DFT results

DFT-r2SCAN run on HfNbCAs (space group P63mc) finished: states at the Fermi level = 0.16 per eV per atom
DFT-r2SCAN run on cubic Na3AgIn2 (space group Fd-3m) finished: states at the Fermi level = 0.36 per eV per atom
DFT-r2SCAN run on orthorhombic SrNi2AsN (space group Cmcm) finished: states at the Fermi level = 0.45 per eV per atom
DFT-r2SCAN run on Ti4Ni3Rh (space group R-3m) finished: states at the Fermi level = 1.07 per eV per atom
DFT-r2SCAN run on orthorhombic Y11Mg9Pd4 (space group Cmmm) finished: states at the Fermi level = 0.88 per eV per atom
r2SCAN+rVV10 run on Tl2Se (space group P-3m1) finished: states at the Fermi level = 0.033 per eV per atom
DFT-r2SCAN run on Mg2Ir2Ge (space group P4/mbm) finished: states at the Fermi level = 0.53 per eV per atom
DFT-r2SCAN run on tetragonal Mo2Pt9Zn (space group P4/mmm) finished: states at the Fermi level = 0.73 per eV per atom
DFT-r2SCAN run on La3Ga2Al4 (space group C2/m) finished: states at the Fermi level = 0.50 per eV per atom
DFT-r2SCAN run on rhombohedral Mg2Au4ZnGe (space group R-3m) finished: states at the Fermi level = 0.28 per eV per atom
DFT-r2SCAN run on cubic MgHfRhIr (space group F-43m) finished: states at the Fermi level = 0.14 per eV per atom
DFT-r2SCAN run on monoclinic Zr3Pd4Bi4 (space group Pm) finished: states at the Fermi level = 0.30 per eV per atom
DFT-r2SCAN run on tetragonal CaNiAgGe (space group P4/nmm) finished: states at the Fermi level = 0.63 per eV per atom
DFT-r2SCAN run on monoclinic Gd2Re2C3 (space group C2/m) finished: states at the Fermi level = 0.35 per eV per atom
DFT-r2SCAN run on monoclinic Fe2Ni6Pt (space group C2/m) finished: states at the Fermi level = 0.84 per eV per atom
DFT-r2SCAN run on Y2Mo3Si4 (space group P21/c) finished: states at the Fermi level = 0.32 per eV per atom